Measurements on unstrained ZnS (zincblende, F-43m) find a hole mass of 0.59 m_e (300 K). We ran rev-vdW-DF2 on zinc-blende ZnS [F-43m] (+1.6% biaxial strain in the (001) plane) and found that its hole effective mass mh* harmonically averaged over directions is 0.349 mₑ, its strain energy is 2.551 meV per atom and its average in-plane stress (σxx + σyy)/2 (tensile > 0) is 1.317 GPa.
When rocksalt SeSr [Fm-3m] is calculated with WC, the hole effective mass mh* harmonically averaged over directions is 0.406 mₑ.
We ran DFT-PBEsol on vacancy-ordered double perovskite Cl6Rb2Sn [Fm-3m] (remark: doubtful) and found that its hole effective mass mh* harmonically averaged over directions is 1.442 mₑ.
When otavite (CCdO3) [R-3c] is calculated with DFT-PBEsol, the hole effective mass mh* harmonically averaged over directions is 1.642 mₑ, the G_Hill is 35.04 GPa, the Hill-averaged Young's modulus is 94.44 GPa, the elastic stiffness c11 is 189.5 GPa and the elastic stiffness c12 is 99.20 GPa.